{"compound": "Ti2TaW2N5", "space_group": "P3m1", "system": "C substituting for N (next to 3 Ta and 3 Ti), 1 in 20", "method": "SG4", "DOS within ~0.4 eV of EF [states/eV per atom]": 0.431}
{"compound": "rhombohedral Mn2Fe4Ni", "space_group": "R-3m, no. 166", "method": "MACE-MPA-0 (machine-learned potential)", "Hill-averaged shear modulus GH [GPa]": 74.81, "Hill-averaged Young's modulus [GPa]": 181.2, "second-order elastic constant C11 [GPa]": 227.1, "second-order elastic constant C12 [GPa]": 53.59, "second-order elastic constant C13 [GPa]": 20.23, "second-order elastic constant C33 [GPa]": 301.2}
{"compound": "monoclinic caesium diuranate", "space_group": "C2/m, no. 12", "system": "Ba at the Cs position, 16.7% Ba doping", "method": "GGA-PBEsol", "lattice parameter a [angstrom]": 14.44, "unit-cell parameter b [angstrom]": 4.282, "unit-cell parameter c [angstrom]": 7.301, "mean distance between the dopant and its 7 nearest neighbours [angstrom]": 2.836, "per-atom volume change ΔV/V0 [%]": -3.283}
{"compound": "monoclinic ScHf2Zr3N6", "space_group": "C2/m, no. 12", "system": "(010) surface, film 14.4 angstroms in thickness", "method": "PET-OMAD-S (machine-learned potential)", "surface formation energy [J m⁻²]": 3.05}
{"compound": "tetragonal NbCu2Zn3", "space_group": "P4/mmm, no. 123", "system": "Cd at the Zn position (14-fold site), site fraction 1/12", "method": "GGA-PBEsol", "energy of substitution [eV]": 0.47}
{"compound": "rhombohedral BaNi4O8", "space_group": "R-3m, no. 166", "system": "Co at the Ni position (site 1 of 2), 6.25% Co doping", "method": "HSE12s", "total spin magnetic moment of the cell [μB]": 7, "maximum spin magnetic moment on a single atom [μB]": 1.664}
{"compound": "monoclinic NiGeP3", "space_group": "Cc, no. 9", "system": "(010) surface, film 5.3 angstroms in thickness", "method": "HISS", "calculated band gap [eV]": 0.00}
{"compound": "tetragonal In4SbSe3", "space_group": "I4/mmm, no. 139", "system": "neutral antisite Sb on the Se sublattice (site 2 of 2), vs. pure elements, 32 atoms/cell", "method": "r2SCAN+SOC", "remark": "doubtful: it includes the strain energy of another functional's geometry", "defect formation energy [eV]": 0.93}
{"compound": "MgPtIn", "system": "(100)-oriented film, film thickness ~14 Å", "method": "HSE", "DOS within ~0.2 eV of EF [states/eV per atom]": 0.201}
{"compound": "ordered W0.4Mo0.6S0.4Se1.6", "system": "Bi at the Mo position (site 3 of 3) in a sheet, site fraction 1/6", "method": "SCAN+rVV10", "CBM depth below vacuum [eV]": 5.01}
{"compound": "tetragonal BaMnRhP2", "space_group": "I-4m2, no. 119", "system": "(100) surface, film 7.8 angstroms in thickness", "method": "SOGGA", "DOS within ~0.2 eV of EF [states/eV per atom]": 0.575, "spin polarisation near the Fermi level [%]": -40.05, "maximum spin magnetic moment on a single atom [μB]": 2.882}
{"compound": "CaMg2S3", "space_group": "Immm", "system": "neutral Mg vacancy, 30-atom cell", "method": "HSE", "remark": "doubtful: the moment doesn't fit the electron count, so bands are partly filled on this k-mesh", "calculated widest DOS gap near the Fermi level EF [eV]": 3.834, "calculated HOMO-LUMO gap [eV]": 0.000, "total spin magnetic moment of the cell [μB]": 1.749, "maximum spin magnetic moment on a single atom [μB]": 0.266}
{"compound": "cubic AuSnSb", "space_group": "P213, no. 198", "system": "Ge at the Sb position, site fraction 1/8", "method": "r²SCAN", "energy of substitution [eV]": 0.49}
{"compound": "monoclinic ordered In0.625Ga0.375N", "space_group": "Pm, no. 6", "system": "Al at the In position (site 3 of 5), site fraction 1/10", "method": "r²SCAN", "lattice parameter a [angstrom]": 5.868, "unit-cell parameter b [angstrom]": 3.372, "unit-cell parameter c [angstrom]": 10.98, "mean distance between the dopant and its 4 nearest neighbours [angstrom]": 1.952, "per-atom volume change ΔV/V0 [%]": -2.328}
{"compound": "Zr3Pt4Sb4", "space_group": "I-42m", "system": "neutral Zr-on-Sb antisite (4-fold site), 33-atom cell, from the pure elements", "method": "HSE", "remark": "doubtful: it includes the strain energy of another functional's geometry", "defect formation energy [eV]": 2.13}
{"compound": "hexagonal Ni3In", "space_group": "P63/mmc, no. 194", "system": "Al at the In position, site fraction 1/6", "method": "PBEsol+DMFT", "largest paramagnetic-state d-shell local moment at long times [μB]": 0.178, "instantaneous d-shell moment (maximum over sites) [μB]": 1.003}
{"compound": "orthorhombic KHg2AlS4", "space_group": "I222, no. 23", "method": "PET-OMAD-S (machine-learned potential)", "heat of formation [eV per atom]": -0.74}
{"compound": "cubic Ba2YAuO6", "space_group": "Fm-3m, no. 225", "system": "neutral Y vacancy, 40 atoms/cell", "method": "r²SCAN", "average outward displacement of the defect's nearest neighbors [angstrom]": 0.044, "largest atomic shift in the host crystal [angstrom]": 0.100}
{"compound": "InGaTe2", "system": "neutral Te-on-Ga antisite in a sheet, 36-atom cell", "method": "r2SCAN+D3(BJ)", "remark": "doubtful", "electron work function [eV]": 4.72}
{"compound": "trigonal MgPd3Cu2", "space_group": "P-3m1, no. 164", "system": "(10-10) surface, film 3.7 angstroms in thickness", "method": "r²SCAN", "nearest-neighbor distance averaged over all atoms [angstrom]": 2.499, "film thickness (nucleus to nucleus) [angstrom]": 2.350, "closest atom–atom distance [angstrom]": 2.458}
{"compound": "monoclinic Bi3SbV4O16", "space_group": "P2, no. 3", "method": "HSE", "calculated band gap [eV]": 3.24}
{"compound": "tetragonal TaMo3", "space_group": "P4/nmm, no. 129", "system": "Zr at the Ta position, site fraction 1/8", "method": "HSE", "energy of substitution [eV]": 0.64}
{"compound": "monoclinic AgBi2F8", "space_group": "C2/m, no. 12", "system": "(110) surface, film 7.0 angstroms in thickness", "method": "GAM", "DOS within ~0.2 eV of EF [states/eV per atom]": 0.408}
{"compound": "orthorhombic LaGe5", "space_group": "Immm, no. 71", "system": "neutral Ge vacancy (10-fold site), 24-atom supercell, Ge-rich conditions", "method": "MACE-MPA-0 (machine-learned potential)", "defect formation energy [eV]": 0.01}